Computed values

r2SCAN meta-GGA run on FeB-type hafnium monosilicide (space group Pnma) finished: magnetic moment per atom = 0.00 μB per atom
PBEsol+U+V run on K3NaFeCl6 (space group P21/m), element: Fe finished: average U value from linear response theory = 5.36 eV, average metal–ligand intersite Hubbard V from linear response = -0.03 eV, fraction of d character at the top of the valence band in PBEsol+U+V = 0.0 %
r2SCAN+U run on Co1 Hg1 O2 (space group Fdd2) finished: ρ = 7.27 g/cc, decomposition energy ΔE_d (compound minus competing phases) = 147 meV/atom
GGA-PBE run on Sr2CdAs2 (space group Cmc21) finished: calculated direct band gap = 0.52 eV
r2SCAN meta-GGA run on Ga6 K1 Sr2 (space group P6/mmm) finished: formation energy per atom = -0.43 eV atom⁻¹
GGA-PBE run on HoFeBS (space group P4/nmm), no spin finished: modulus of elasticity in shear = 62 GPa, E-modulus = 151 GPa
r2SCAN meta-GGA run on F3 Pd1 Tl1 (space group Pm-3m) finished: formation energy per atom = -1.68 eV atom⁻¹
GGA-PBE run on La1 S3 Sc1 (space group Pnma) finished: magnetic moment per atom = 0.00 μB per atom
a study of an altermagnet's splitting in HSE06 (with PBEsol's k-mesh correction) run on Al2 Mg9 Ni4 O16 (space group P4/mmm) (remark: from a coarse k-mesh) finished: average altermagnetic splitting ⟨ΔE⟩ from HSE06 = 0.061 eV
r2SCAN+rVV10 run on K2LiScBr6 (space group Fm-3m) finished: calculated bandgap = 3.36 eV
r2SCAN+rVV10 run on Al1 Ga1 H8 Mg1 (space group P2) finished: calculated bandgap = 3.06 eV
r2SCAN+U run on Ba4 Ni3 O9 (space group P312) (remark: the magnetic order is undecided) finished: magnetic moment per atom = 0.00 μB per atom